Calculations on triclinic C8H10N2OS [P-1] with r2SCAN+rVV10 yield a B/G of 2.57, a longitudinal wave velocity of 3.99 km s⁻¹, a transverse sound velocity of 2.02 km s⁻¹, an average sound velocity of 2.26 km s⁻¹, a characteristic Debye temperature Θ of 317 K and a minimum phonon thermal conductivity of 0.99 W/(m·K).